Calculated properties

At the derived from G0W0@HSE06 level, tetragonal RbMnO4 (rubidium permanganate) (I4_1/a) (start: HSE06) shows a G0W0 correction to the HSE06 band gap of 1.96 eV.
According to derived from G0W0@HSE06, RbCdBr3 (Pm-3m) (start: HSE06) has a G0W0 correction to the HSE06 band gap of 1.22 eV.
At the derived from G0W0@HSE06 level, cubic K2PdH6 (Fm-3m) (start: HSE06) shows a G0W0 correction to the HSE06 band gap of 1.87 eV.
At the derived from G0W0@HSE06 level, monoclinic TlInCl2 (P2_1/m) (start: HSE06) shows a G0W0 correction to the HSE06 band gap of 0.91 eV.
At the derived from G0W0@HSE06 level, tetragonal BaPt(CN)4 (P4/mmm) shows a G0W0 correction to the HSE06 band gap of 1.59 eV.
At the derived from G0W0@HSE06 level, orthorhombic Rb2O2 (dirubidium peroxide) (Immm) (start: HSE06) shows a G0W0 correction to the HSE06 band gap of 1.64 eV.
At the derived from G0W0@HSE06 level, K3NCl6 (C2/m) (start: HSE06) shows a G0W0 correction to the HSE06 band gap of 2.05 eV.
According to derived from G0W0@HSE06, rhombohedral NH4I7 (R3m) (start: HSE06) has a G0W0 correction to the HSE06 band gap of 0.57 eV.
At the derived from G0W0@HSE06 level, orthorhombic strontium dihydride (start: HSE06) shows a G0W0 correction to the HSE06 band gap of 1.40 eV.
According to derived from G0W0@HSE06, hexagonal KZnP (P6_3/mmc) has a G0W0 correction to the HSE06 band gap of 0.38 eV.
At the derived from G0W0@HSE06 level, rhombohedral Cs5Pb3F15 (R3m) (start: HSE06) shows a G0W0 correction to the HSE06 band gap of 1.97 eV.
At the derived from G0W0@HSE06 level, Ba8Bi4H2O (I4/mmm) shows a G0W0 correction to the HSE06 band gap of 0.41 eV.
At the derived from G0W0@HSE06 level, orthorhombic RbYCdO3 (Cmcm) (start: HSE06) shows a G0W0 correction to the HSE06 band gap of 1.07 eV.